Simulation summary

We ran r2SCAN+SOC on Cu2RhCo4Ni in P4/mmm and found that its D(E) averaged from about 0.2 eV below to about 0.2 eV above EF is 0.950 states/eV per atom, its maximum local spin moment is 1.970 Bohr magnetons and its maximum on-site orbital magnetic moment (absolute value) is 0.082 Bohr magnetons.